Within SOGGA, a Cu-on-Co substitution in TiNbMoCo (F-43m) (1 in 8) (remark: doubtful) is found to have a cell spin magnetic moment of 0.890 μB.
The (110) surface plane of TiMnRuSn (F-43m) (8.7 Å film) was studied in r2SCAN (remark: doubtful), where its magnetic moment per atom equals 0.6 μB/atom.